Computed values

formula  case  theory  remark  result
amorphous HfO2 surface with an OH density of 6.7 nm⁻² and chemisorbed O-Ru(C6H6)(chd·H)* formed when Ru(C6H6)(chd) reacts at O-H* with H transferred to the chd ligand  reaction Ru(C6H6)(chd·H)* + H2 → RuH(C6H6)* + chd·H2, 1.19 nm² supercell, gas pressure 10 Pa  transition-state theory on r2SCAN+rVV10  not checked against measurements; a lower path may exist; one patch of a glass that a learned potential made; other bonds change too  kB T² d ln k/dT for the reaction from the adsorbed state at 250 °C 0.83 eV; log10 of the pre-exponential factor for the reaction from the adsorbed state in s⁻¹ at 250 °C 11.1; log10 of the rate constant from the adsorbed state in s⁻¹ at 250 °C 3.1; log10 kr (reverse reaction, kr in s⁻¹) at 250 °C 9.8; log10 of the reaction probability at 250 °C -9.2
clean TiN(100) surface  TiBr4 adsorbed on a full inhibitor layer of aniline (bound by aniline → C6H6N* + ½ H2; 4.5 per nm²), 1.78 nm² supercell, gas pressure 10 Pa  transition-state theory on r2SCAN+rVV10  not checked against measurements; with estimated vibrations  log10 of the equilibrium fractional coverage by the intact molecule at 400 °C, ignoring reactions -10.3
NH2-terminated α-cristobalite SiO2(101) (4.9 NH2/nm²)  reaction N-H* + RuCp2 → N-Ru(C5H5)* + CpH (RuCp2 = bis(cyclopentadienyl)ruthenium), 1.63 nm² supercell, gas pressure 10 Pa  transition-state theory on HSE06-D3(BJ)//r2SCAN+rVV10  r2SCAN+rVV10 missed its lab check on sticking probabilities; a higher saddle may lie on the way; the slab has a lower form; the surface is metastable, as it has a lower form  kB T² d ln k/dT for the reaction from the adsorbed state at 250 °C 2.58 eV; log10 of the rate constant from the adsorbed state in s⁻¹ at 250 °C -12.7; log10 kr (reverse reaction, kr in s⁻¹) at 250 °C 8.2; log10 of the reaction probability at 250 °C -22.1